Simulation summary

1. Ga3Co2Nd [Cmcm]: r2SCAN (remark: 4f moments left out) largest atom-resolved magnetic moment 1.42 μ_B, μ0M 0.00 T, absolute spin polarisation at the Fermi level 0.00 %, energetic preference for ferromagnetism over the lowest-lying alternative ordering -27 meV per magnetic atom